First-principles data

Task: estimate the r2SCAN+rVV10 result for bis(cyclopentadienyl)dihydridomolybdenum adsorbed on a full inhibitor layer of aniline (bound by aniline → C6H6N* + ½ H2; 2.7 per nm²), less one molecule per cell, on clean tungsten (110) surface (in-plane cell area 1.48 nm²).
Answer: closest approach of the molecule's H to any surface W atom 1.87 Å, closest approach of the molecule's Mo to any surface W atom 2.59 Å, Mo height of the precursor above the pristine layer's top heavy atom -0.1 Å and Bader charge of the adsorbate -0.95 e